First-principles data

compound & space group & method & remark & ΔH$_{mix}$ relative to Ba$_2$HgAs$_2$ (Cmc21) and Ba$_2$HgP$_2$ (Cmc21) [meV atom⁻¹] \\
\hline
Ba$_4$Hg$_2$AsP$_3$ & Cm & M06-SX & doubtful: it includes the strain energy of another functional's geometry & -1.054 \\